DFT results

Calculations on Ga–P bond cleavage in Ga(OH)2(H2O)-PH2 (a cluster model of GaP) by H3PO4 in aqueous solution (3 additional explicit waters, etchant concentration 1 mol/L, via initial coordination of the entering group to the metal) with B3LYP-D4/C-PCM (remark: this method missed its lab check; the metal has fewer neighbors than in many solids, so may react far more easily than its film; the metal may hold too few waters; ωB97M-V's barriers on metals are below measured ones) yield a Gibbs energy rise at 25 °C (between the two points that set ωB97M-V's barrier) of 60.5 kJ/mol.
With optB88-vdW//rev-vdW-DF2, we obtain for the dissociation of adsorbed Ti(NH2)Br3 into adsorbed Ti(NH)Br3 and H on the N/Ti-terminated TiN(100) surface (remark: this method puts whole depositions too far uphill) a reaction energy (each species adsorbed separately) of 0.71 eV.
Calculations on an adsorbed Ir monomer on Cu(110) stretched biaxially by 1.5% with transition-state theory on RPBE with r2SCAN+rVV10's prefactor (remark: not checked against measurements; the adatom is metastable, as it's lower once it enters or rearranges the surface; the prefactor is assumed, and may be tenfold off) yield a rate per path of exchange with a surface atom (25 °C) of 3.6e+07 s⁻¹, a rate per path of exchange with a surface atom (100 °C) of 3.2e+08 s⁻¹, a rate per path of exchange with a surface atom (250 °C) of 4e+09 s⁻¹ and a rate per path of exchange with a surface atom (400 °C) of 1.6e+10 s⁻¹.
With HSE06 (partly with r2SCAN force constants) + T-matrix and Boltzmann transport, we obtain for antimony on a lattice site (Sb_C) in carbon (C) [Fd-3m, #227] (charge state +1, free-carrier scattering neglected, defect concentration 1 × 10²⁰ cm⁻³) (remark: the same calculation in r2SCAN missed its lab check on dopants that give free carriers; from a small supercell, whose images affect the defect strongly) a mean phonon-defect scattering rate (4 THz) of 8.1 ns⁻¹, a mean phonon-defect scattering rate (6 THz) of 410 ns⁻¹, a mean phonon-defect scattering rate (8 THz) of 320 ns⁻¹, a mean phonon-defect scattering rate (12 THz) of 75 ns⁻¹, a mean phonon-defect scattering rate (16 THz) of 110 ns⁻¹ and a mean phonon-defect scattering rate (24 THz) of 110 ns⁻¹.
With DFT-PBEsol, we obtain for the band of the O-C stretch of C bonded to Mo and O (the higher in wavenumber of 2 such; one mode per cell) at the reacting site after the step Mo(CO)6 → Mo(CO)5* + CO on hydroxylated monoclinic HfO2(-111), with 2.3 terminal OH and 2.3 bridging OH per nm² (1.3 nm² cell) (remark: the product may have lower forms) a mean length of the stretching bonds of 1.171 Å.
Calculations on a hydrogen interstitial (H_i) in α-beryllia (charge +1, C3v symmetry, local vibrational mode: the only one, mainly a stretch of O-H) with DFT-r2SCAN yield an anharmonic fundamental wavenumber (along this mode alone) of 3736 cm-1, an anharmonic first-overtone wavenumber of 7338 cm-1, an anharmonic fundamental wavenumber (with D in place of H) of 2738 cm-1, an anharmonic H/D wavenumber ratio of 1.365 and an anharmonic change of the wavenumber (from the harmonic one) of -3.5 %.
Calculations on H2 on the bare Ta-terminated θ-TaN(0001) surface (coverage 1.12 per nm², reacted: split into 2 × H (on Ta), 1 H-H bond opened) with rev-vdW-DF2 (remark: the same calculation in r2SCAN+rVV10 missed its lab check; the surface is metastable, as it has a lower form) yield a reactive adsorption energy from the gas (negative if exothermic) of -2.59 eV.
Calculations on the etch step (*O)3Si(CH3) + HF(g) + H2O(g) → (*O)3SiF + CH4(g) + H2O(g) (HF replacing CH3, with H2O as the proton's relay) on amorphous SiO2 with 4.1 Si-CH3 per nm² (Si site with initial d(Si–O) = 1.62, 1.64, 1.67 Å and d(Si–C) = 1.85 Å, 1.45 nm² supercell) with r2SCAN+rVV10 (remark: one patch of a glass that a learned potential made; one site of one small amorphous model) yield a lower bound on the transition state's imaginary frequency of 825 cm-1.
With optB86b-vdW on r2SCAN geometries, we obtain for copper diffusing interstitially in Ti2CN [I4_1/amd, #141] (ordered alloy) (remark: not checked against measurements) a migration barrier (along [100]) of 1.42 eV, a migration barrier (in all three dimensions) of 1.54 eV and a solution energy at the highest saddle (against bulk Cu) of 8.06 eV.
With r2SCAN+rVV10//rev-vdW-DF2, we obtain for the reaction MoO2Cl2* + Si* → MoO2Cl* + SiCl* on Mo(110) precovered with 16.9 Si per nm² (1.12 nm² cell) (remark: the same calculation in rev-vdW-DF2 missed its lab check on clean surfaces' barriers; the surface itself rearranges) a reverse activation barrier from the separately adsorbed products of 1.53 eV.
With scalar-relativistic PBE0, we obtain for an isolated pair of neutral Ar and Hg atoms (lowest electronic state found, head-on collision, by centre-of-mass energy) (remark: not checked against measurements) a distance of closest approach (at 1 eV) of 2.489 Å, a distance of closest approach (at 3 eV) of 2.130 Å, a distance of closest approach (at 10 eV) of 1.752 Å, a distance of closest approach (at 30 eV) of 1.437 Å, a distance of closest approach (at 100 eV) of 1.119 Å and a distance of closest approach (at 300 eV) of 0.863 Å.
Calculations on the aqueous cleavage of the Si-N bond of Si(OH)3-NHSi(OH)3 (a cluster model of silicon nitride) by water (3 further explicit waters, in pure water, associative path) with PBE0-D3(BJ)/SMD//B3LYP-D4 (remark: this method missed its lab check; ωB97M-V's Si-N barriers are far below those from measured etch rates) yield a Gibbs energy barrier at 25 °C (largest rise from the reactants or any minimum reached first) of 63.9 kJ/mol and a log10 of the Eyring rate per bond in s⁻¹ (25 °C, in pure water) of 1.6.
With r2SCAN with semicore states, we obtain for a Zn atom (bonded to 4 O at 1.88 to 2.20 Å) in amorphous InGaZnO4 of low density (5.53 g/cm³) (defect-free, quenched sample 2) (remark: such values missed their lab check; a learned potential made the glass) a quadrupole coupling C_Q of ⁶⁷Zn of 29.4 MHz.
With scalar-relativistic MP2, we obtain for an isolated pair of neutral Ga and Lu atoms (lowest electronic state found, relative to the separate atoms) (remark: not checked against measurements) an interaction energy (1 Å apart) of 163.7 eV, an interaction energy (1.1 Å apart) of 103.8 eV, an interaction energy (1.2 Å apart) of 66.55 eV, an interaction energy (1.3 Å apart) of 43.14 eV, an interaction energy (1.4 Å apart) of 28.30 eV and an interaction energy (1.5 Å apart) of 18.80 eV.
With DFT (LDA), we obtain for wurtzite AlN with Mg on 12.5% of the cation sites and Zr on 12.5% of the cation sites, with the dopants confined to every second basal plane (stress-free, Al36Mg6Zr6N48 cell) (remark: the same calculation in r2SCAN+rVV10 missed its lab check) an electromechanical coupling kt² of 12.2 %.
Calculations on a Zn atom (bonded to 4 O at 1.94 to 2.07 Å) in amorphous multicomponent oxide with In, Ga and Zn cations in a mole ratio of 5:1:6 (melt-quench model no. 3, without defects) with LAK on r2SCAN geometries (remark: such values missed their lab check; a learned potential made the glass) yield a quadrupole coupling C_Q of ⁶⁷Zn of 15.9 MHz.
Calculations on a Ga atom (neighbours O at 1.81, 1.85 and 1.91 Å; nearest metal Zn at 2.76 Å; 1.59 Å from the defect) with the most spin in its sphere at an O vacancy (charge +1; the missing O was bonded to 2 Ga and 1 Zn; nearest metals Ga at 1.6 Å, Zn at 1.8 Å, Ga at 2.1 Å, Zn at 3.4 Å and Zn at 3.4 Å) in amorphous Ga-Zn oxide (Ga:Zn = 1:5) with LAK on r2SCAN geometries (remark: not checked against measurements; a learned potential made the glass; the isotropic part lacks core polarization; this form is never the stable one in HSE06) yield an isotropic ⁶⁹Ga hyperfine coupling of 1719 MHz, a principal ⁶⁹Ga hyperfine value (smallest in size) of 1643 MHz, a principal ⁶⁹Ga hyperfine value (middle in size) of 1645 MHz and a principal ⁶⁹Ga hyperfine value (largest in size) of 1870 MHz.
Calculations on the Cu monomer on Ru(0001) with a quarter of the first-layer atoms replaced by Zr with RPBE (remark: the same calculation in r2SCAN+rVV10 missed its lab check on metal adatoms; the added element's arrangement is assumed) yield an adsorption energy from the free atom (negative if bound) of -3.119 eV.
Calculations on the splitting of SiFN(CH3)2* into N(CH3)2* and SiF* on the tetragonal MoSi2(112) surface with silicon as the outermost layer with RPBE//rev-vdW-DF2 (remark: not checked against measurements; the surface itself rearranges) yield a reaction energy (each species adsorbed separately) of -0.15 eV.
Calculations on a w-AlN(0001) capacitor (Pt(111) electrodes, shorted, V = 0) (10 cation planes thick, fcc Pt strained to fit the film, abrupt single-domain model, at the interface that the polarization points toward) with r2SCAN+rVV10 (remark: not checked against measurements; an electrode reconstructed) yield an areal density of contacts from the film's Al to the electrode's Pt of 24.0 per nm², a shortest length of contacts from the film's Al to the electrode's Pt of 2.49 Å and a mean length of contacts from the film's Al to the electrode's Pt of 2.74 Å.
With DFT-PBEsol, we obtain for a freestanding 4.98 nm thick membrane with (111) surface orientation, made of platinum (Pt) [Fm-3m, #225] (22 atomic layers thick, [10-1] transport direction, T = 300 K) (remark: not checked against measurements) a ballistic conductance per width of 119 G₀/nm, a ballistic conductance per cross-sectional area of 1.85 ×10¹⁵ S/m², a ratio to the bulk's ballistic conductance per area of 0.864 and a ratio to the bulk's conductivity (at the same constant relaxation time) of 0.721.
With ωB97M-V//PBE0-D3(BJ), we obtain for the gas-phase reaction Ir(acac)(cod) → Ir(cod) + acac (acac: acetylacetonate, cod: 1,5-cyclooctadiene) (remark: not checked against measurements) a reaction enthalpy at 298 K of 491.8 kJ/mol.
Calculations on the reaction Al* + 3 F* + 3 SiI4(g) → Al vacancy + AlI3(g) + 3 SiFI3(g) at a top Al atom (originally bonded to 3 F and 3 O) on fluorinated α-Al2O3(0001), with 10.2 F per nm² (in a rebuilt form of the surface, 1.37 nm² cell) with r2SCAN+rVV10 (remark: this method missed its lab check on which materials etch; the starting site has a lower form; the surface has many rebuilt forms, and lower ones may exist) yield an overall reaction energy per atom removed of 3.97 eV.
With DFT (LDA), we obtain for monoclinic (P21/c) ZrO2 with Ga on 3.12% of the cation sites and F on 1.56% of the anion sites (stress-free, one quasi-random Zr31GaO63F cell) (remark: not checked against measurements) an energy relative to the polar Pca21 phase of -36.6 meV per formula unit.
With r2SCAN+rVV10 with PBEsol's Born charges and ε∞, we obtain for Ruddlesden-Popper Sr5Ti4O13 ((001) film at +0.5% biaxial strain, space group Ccc2, the ideal Ruddlesden-Popper cell's axes a ≤ b, single domain at 0 K and fixed strain) (remark: this method missed its lab check; functionals disagree on whether it's polar; the cell is polar, so this may be a frozen ferroelectric's response; its symmetry isn't settled) a permittivity between fields of ±1 MV/cm (normal to the film) of 45.0, a polarization induced by 1 MV/cm (normal to the film) of 3.89 μC/cm² and an energy density stored at 1 MV/cm (normal to the film) of 1.95 J/cm³.
With rev-vdW-DF2 on r2SCAN+rVV10 geometries, we obtain for Fe adatom on a free-standing 1H-MoSe2 monolayer with two neighbouring V_Se2 column vacancies, top and bottom Se missing in each (remark: not checked against measurements; leaving the opening costs more) a barrier to pass through the sheet from where it lands of 0.43 eV and a barrier to pass through the sheet from its deepest site of 0.50 eV.
Calculations on a Ru atom (in O3Ru; bonded to 3 O, and to 3 Si and 2 Ni of the surface) of reacted RuO4 (split into O3Ru (on Ni and Si) and O (on Si)) on clean NiSi(010) (Pnma setting, b the shortest axis) (θ = 0.89 nm⁻²) with r2SCAN on r2SCAN+rVV10 geometries (remark: the thin slab distorts; the surface is metastable, as it has a lower form; other products may be lower) yield a Bader charge of Ru (ground state) of 0.39 e, a Bader charge of Ru (with the core hole, counting its charge) of 0.15 e and an adsorbate's gain of Bader electrons with the core hole (which overstates the charge transfer) of 1.10.
Calculations on one K atom on free-standing pristine monolayer GaSe with rev-vdW-DF2 on r2SCAN+rVV10 geometries (remark: not checked against measurements) yield a barrier to pass through the sheet from where it lands of 2.85 eV.
Calculations on a magnesium interstitial (Mg_i) in germanium (Ge) with DFT-r2SCAN yield a Bader charge of the Mg atom (defect charge +2) of 1.64 e.
With LAK on r2SCAN geometries, we obtain for a Zn atom (bonded to 4 O; 3.72 Å from the defect) at interstitial H (charge -1; as a hydroxyl; nearest metals Zn at 2.4 Å, Zn at 2.5 Å, Zn at 2.6 Å, Ga at 2.6 Å and Zn at 3.0 Å) in amorphous multicomponent oxide with In, Ga and Zn cations in a mole ratio of 1:3:6 (remark: such values missed their lab check; a learned potential made the glass; metals trap two of the electrons, and in HSE06 such forms are almost never as stable as charge +1; includes a lasting rearrangement of the glass) a quadrupole coupling C_Q of ⁶⁷Zn of 23.6 MHz.
Calculations on gaseous MoO2Cl(OEt) (name: chloro(ethoxo)dioxomolybdenum) with ωB97M-V//ωB97X-D3(BJ) yield a change in the anion's energy on relaxing from the neutral's geometry of -0.92 eV.
With scalar-relativistic ωB97M-V, we obtain for a free pair of neutral silicon and ruthenium atoms (unrestricted formalism, lowest electronic state obtained) (remark: unlike r2SCAN's) a net number of unpaired spins (0.5 Å apart) of 0.00 and a net number of unpaired spins (1.5 Å apart) of 0.00.